Simulation summary

formula & case & theory & remark & IR intensity per cell with the field normal to the surface [km/mol] \\
\hline
α-cristobalite SiO2(101) with 4.9 Si-CH3 per nm² & band of the umbrella of CH3 bonded to Si (8 modes per cell), 1.6 nm² cell & rev-vdW-DF2 & not checked against measurements & 140 \\